Computed values

r2SCAN run on Ca4GaSn3 (space group Pmm2) finished: electric field gradient Vzz at Ga = 2.52 ×10²¹ V/m², EFG asymmetry (Ga) = 0.47, magnitude of e²qQ/h at the Ga site = 10.4 MHz, highest pure quadrupole resonance frequency of gallium = 5.40 MHz